CaRh$_2$O$_6$ in P-31m, neutral Rh monovacancy, 27-atom supercell, referenced to the pure elements by HSE06 (remark: doubtful: it includes the strain energy of another functional's geometry) => formation energy 6.1 eV
Mg$_3$Y$_3$PtCuAl in P3, neutral Pt self-interstitial, 27-atom supercell, referenced to the pure elements by SevenNet-l3i5 (machine-learned potential) (remark: doubtful: it relaxed to a cell whose proportions differ from the given one's by over 8%) => formation energy -1.2 eV
Ti$_3$CoS$_6$ in R-3, neutral Ti monovacancy (site 1 of 2), 30-atom supercell, referenced to the pure elements by HSE06 (remark: doubtful: it includes the strain energy of another functional's geometry) => formation energy 2.8 eV
Mn$_2$Co$_3$Ni$_3$ in P4mm, neutral Ni monovacancy (next to 4 Co, 4 Mn and 4 Ni), 32-atom supercell, referenced to the pure elements by PBEsol (remark: doubtful) => formation energy 2.0 eV
Hf$_2$WIrO$_8$ in Cmmm, neutral Hf monovacancy, 24-atom supercell, referenced to the pure elements by PBEsol => formation energy 7.8 eV
Ag$_5$BiTe$_6$ in C2/m, neutral Ag-on-Te antisite defect (site 2 of 2), 36-atom supercell, referenced to the pure elements by HSE06 (remark: doubtful: it includes the strain energy of another functional's geometry) => formation energy 0.3 eV
TiPt$_2$Se$_3$Te$_3$ in P3m1, neutral Ti-on-Te antisite defect (site 3 of 3), 36-atom supercell, referenced to the pure elements by r²SCAN+D3(BJ)-ATM (remark: doubtful: it includes the strain energy of another functional's geometry) => formation energy 0.0 eV
Ga$_7$NP$_2$As$_4$ in P1, neutral Ga monovacancy (site 3 of 7), 28-atom supercell, referenced to the pure elements by PBEsol => formation energy 3.3 eV
β-UCdO$_4$, neutral Cd monovacancy, 24-atom supercell, referenced to the pure elements by r2SCAN => formation energy 6.1 eV
LaAuS$_2$ in Pc, neutral S self-interstitial, 32-atom supercell, referenced to the pure elements by PET-MAD-S 1.6 (machine-learned potential) => formation energy 0.2 eV
MgInCl$_3$ in Pm-3m, neutral Cl monovacancy, 40-atom supercell, referenced to the pure elements by r2SCAN => formation energy 4.5 eV
BaO$_6$Br$_2$ in C2/c, neutral Br monovacancy, 36-atom supercell, referenced to the pure elements by vdW-DF-cx (remark: doubtful: it includes the strain energy of another functional's geometry) => formation energy 1.0 eV
BaSi$_6$ in Cmcm, neutral B interstitial defect, Si-rich environment, 28 atoms per supercell by r2SCAN => formation energy 1.7 eV
UBiTe in P4/nmm, neutral Te monovacancy, 24-atom supercell, referenced to the pure elements by PBEsol => formation energy 3.9 eV
Ba$_3$Fe$_3$Si$_2$TaO$_{14}$ in P321, neutral Fe self-interstitial, 46-atom supercell, referenced to the pure elements by PBEsol (remark: not the ground state) => formation energy 1.4 eV
ScIn3GaN5 in R3m, neutral N vacancy (next to 3 In and 1 Sc), 30-atom cell, from the pure elements by HSE06 (remark: doubtful: it includes the strain energy of another functional's geometry) => formation energy 2.0 eV
GaAlNP in Cm, neutral Ga monovacancy (next to 2 N), 36-atom supercell, referenced to the pure elements by r2SCAN => formation energy 3.3 eV
SnPtS2Se2, neutral S-on-Se antisite (next to 1 Pt and 2 Sn) in a sheet, 36-atom cell, from the pure elements by r²SCAN+D3(BJ)-ATM (remark: doubtful: it includes the strain energy of another functional's geometry) => formation energy -0.3 eV
CsK$_2$Cu$_3$Sb$_2$ in R-3m, neutral Cs monovacancy, 32-atom supercell, referenced to the pure elements by PBEsol (remark: doubtful) => formation energy 1.7 eV
In2Ga3P3Sb2 in Cm, neutral P-on-Sb antisite (next to 3 Ga and 1 In), 30-atom cell, from the pure elements by r2SCAN => formation energy -0.5 eV
WTiSn$_2$S$_8$ in C2/m, neutral S self-interstitial, 24-atom supercell, referenced to the pure elements by HSE06 (remark: doubtful: it includes the strain energy of another functional's geometry) => formation energy 3.0 eV
FeCo4Al5 in P4/mmm, neutral Co vacancy (site 1 of 2), 40-atom cell, from the pure elements by r2SCAN (remark: doubtful) => formation energy 1.1 eV
RuTlTeO$_6$ in P312, neutral Ru self-interstitial, 27-atom supercell, referenced to the pure elements by HSE06 (remark: doubtful: it includes the strain energy of another functional's geometry) => formation energy 1.1 eV
Ga$_5$As$_4$Sb in I-4, neutral Sb self-interstitial, 40-atom supercell, referenced to the pure elements by LDA (remark: doubtful: it includes the strain energy of another functional's geometry) => formation energy 3.3 eV